- Si(110) surface with all other surface sites capped by H, reaction SiHCl3(g) → SiHCl2* + Cl* (dissociative adsorption) at two top atoms that face each other across a trough (bare Si and bare Si), lateral cell area of 1.25 nm²: r2SCAN+rVV10 d(Si–Si) at the TS (bond formed) 3.36 angstrom, d(Cl–Si) at the TS (bond formed) 2.47 angstrom, R(Si-Cl) in the transition-state geometry, bond broken 2.15 angstrom, lower bound on the TS imaginary frequency 53 cm^-1